Computed values

An atomically thin sheet of Ta2MoO8 was studied in r2SCAN+D3(BJ) (remark: doubtful), where its ionization potential (IP) equals 9.22 eV. Within r2SCAN, a (010)-oriented surface of AgCuS (silver copper sulfide) (Cmcm, #63) (6.7 Å thin film) is found to have an electron affinity χ of 4.28 eV. A neutral Cu interstitial in InGa2N3 (Cm) (24-atom cell) was studied in r2SCAN, where its theoretical widest band gap in the vicinity of the Fermi level equals 0.537 eV and its theoretical HOMO-LUMO gap equals 0.000 eV. Within PET-OMat-S (machine-learned potential), ThWB4 (Cmmm, #65) is found to have an average volume per atom of 11.4 Å3/atom. NaPt2Se3 (P63mc, #186) was studied in PBEsol, where its a equals 7.411 Å and its unit cell dimension c equals 11.36 Å. In the lab, it shows a = 7.346, c = 11.618 Å. A neutral vacant Sn site in ordered Sn0.125Si0.375Ge0.5 (P-43m, #215) (simulation box of 32 atoms) was studied in GFN1-xTB (tight binding), where its theoretical HOMO-LUMO gap equals 0.000 eV. Cu substituting for Pd in PtPdSe4 (P21/c) (1 in 4) was studied in rev-vdW-DF2 (remark: doubtful), where its unit cell dimension c equals 7.381 Å and its ⟨dNN⟩ (dopant site, 4-fold coordination) equals 2.490 Å. A (010) film of Ba2AlSb (about 10 Å thick (on the ordered crystal's own axes), with P for the outermost Sb) was studied in PBEsol, where its vacuum work function equals 2.68 eV. Within PET-MAD-S 1.6 (machine-learned potential), an Ag-for-Au substitution in SrAuSi3 (I4mm, #107) (1 out of 5) is found to have an energy of substitution of 0.94 eV. Within r2SCAN0, Sn substituting for Al in ScAlO3 (R3c) (1 in 8) is found to have a theoretical widest band gap in the vicinity of the Fermi level of 4.162 eV, a theoretical HOMO-LUMO gap of 2.384 eV, a M_tot per cell of 1 Bohr magnetons and a maximum spin magnetic moment on a single atom of 0.307 Bohr magnetons. Within r2SCAN, a neutral vacant Ti site in Hf2ZrTiO8 (I-4, #82) (simulation box of 48 atoms) is found to have a M_tot per cell of 4 Bohr magnetons and a maximum spin magnetic moment on a single atom of 0.751 Bohr magnetons. A neutral vacant N site (site 1 of 4) in Ga3N2P (P3m1, #156) (simulation box of 36 atoms) was studied in r2SCAN, where its near-Fermi-level density of states (DOS, window half-width ≈ 0.4 eV) equals 0.131 states/eV per atom.